| Compound | Symmetry | Theory | Result |
|---|---|---|---|
| indium titanium tantalum sulfide (In2TiTa2S6) | C2/m, No. 12 | r²SCAN | mean imaginary part of the interband dielectric function from 800 to 2500 nm 13 |
| thallium lead technetium chloride (Tl2PbTcCl8) | P-1, No. 2 | r2SCAN+rVV10 | ΔE to next VB (same spin) 0.00 eV |
| Sn3Sb2Se6 | P-3 | r2SCAN+rVV10 | ρλ along the worst axis 922 ×10⁻¹⁶ Ω m² |
| francium lithium cobalt fluoride (Fr2LiCoF6) | C2/m, No. 12 | r2SCAN+U | electron density-of-states effective mass 20 mₑ; effective conduction band density of states (300 K) 2.2e+21 cm⁻³; energy offset of the next same-spin conduction band 0.03 eV; energy distance to the bottom of the conduction band of opposite spin 0.03 eV; hole effective mass m_h* 11 mₑ; valence band DOS mass 4.9 mₑ |
| Y-Pt-Cu-Al compound Y2PtCu3Al4 | P-4m2, No. 115 | r²SCAN | spectral width of the indefinite-permittivity range 0.00 eV; mean imaginary part of the interband dielectric function from 800 to 2500 nm 35 |
| Mg-Zn-Ga compound Mg2Zn15Ga2 | R-3m, No. 166 | r²SCAN | main component V_zz of the EFG tensor at Mg 0.89 ×10²¹ V/m²; asymmetry parameter of the electric field gradient at Mg 0.00; magnitude of e²qQ/h at the Mg site 4.28 MHz; max. NQR freq. (Mg) 1.28 MHz; main component V_zz of the EFG tensor at Ga -6.02 ×10²¹ V/m²; asymmetry parameter of the electric field gradient at Ga 0.00 |
| AgH2F3 | C2/c | HSE06 | calculated smallest valence-to-conduction band separation at the same k-point 4.35 eV; bandgap calculated with spin–orbit coupling (SOC) 4.19 eV; calculated direct gap E_g,dir with spin-orbit coupling included 4.26 eV |
| strontium cerium tantalum oxide (Sr2CeTaO6) | P2_1/c, No. 14 | r2SCAN+U shifted to the HSE06 gap | static refractive index n(0) 1.95; high-frequency relative permittivity 3.79; index of refraction n for 589 nm light 1.98; optical birefringence (λ → ∞) 0.011; Δn(589 nm) 0.011; constringence 36 |